## K4IBrCl2F4 in Amm2, -4.5% biaxial strain in the (001) plane
PBEsol results
static dielectric constant κ: 7

## Br2INa in P63/mmc
MACE-MPA-0 (machine-learned potential) results
compression modulus: 10 GPa